Calculated properties

r2SCAN run on SbSc2Te (110) (P4/mmm), 14.5 Å film finished: nearest-neighbor distance averaged over all atoms = 2.885 Å, distance between the top and bottom atomic planes of the slab = 12.23 Å, minimum atomic pair distance r_min = 2.792 Å
r2SCAN run on lutetium scandium zirconium oxide (LuScZrO5) (Cmc21), neutral lutetium vacancy defect, 32-atom cell finished: total spin moment per cell = 3 μB, largest single-site spin moment (m_max) = 0.752 μB
N12 run on ZnW8N9 (R3m), far pair (remark: doubtful: it includes the strain energy of another functional's geometry) finished: pair association energy (negative favors association) = 0.018 eV
HISS run on RhAl6Ge2 (P31m), neutral Al vacancy (11-fold site), 54-atom cell finished: DOS within ~0.4 eV of EF = 0.175 states/eV per atom